formula  case  method  remark  result
reaction MoO2(CH3C(O)CHC(CH2)O)(acac)* → MoO2(acac)* + CH3C(O)CHC(CH2)O* on Mo(111)  acac: acetylacetonate  harmonic transition-state theory on RPBE//rev-vdW-DF2  -  base-10 logarithm of the forward reaction rate constant in s⁻¹ at 200 °C 8.9; base-10 logarithm of the forward reaction rate constant in s⁻¹ at 300 °C 9.7; base-10 logarithm of the forward reaction rate constant in s⁻¹ at 400 °C 10.3; common logarithm of the rate constant of the back reaction in s⁻¹ per site, at 300 °C and unit coverages 4.9
amorphous Hf2Si2O5N2 network  reaction Si-O + HF → Si-F + H-O of one molecule with one Si-O bond, at one 1.64 Å bond picked for a low transition state and for a low product, with the attacked Si bonded to 3 O and 1 N, and the leaving O to 1 Si and 2 Hf at angles of 90° and 138° to the bond  r2SCAN+rVV10  this method missed its lab check on reaction energies; a learned potential made the glass; other bonds change too; the search is unsure in glasses with a metal; the attacked bond doesn't fully break  reaction energy relative to the gas-phase molecule and the pristine glass (negative = exothermic) -1.03 eV